At the r²SCAN+U fit to orders level, Co2O(PO4) (C2/c, No. 15) (transition: Néel) shows a Néel temperature in the mean-field approximation from a fit to the energies of magnetic configurations of 645 K, a Weiss temperature θ from a fit to spin-configuration energies of -456 K, a magnon band width W_mag (fit to spin configurations) of 104 meV and a magnon velocity from energy mapping of 26.7 km s⁻¹.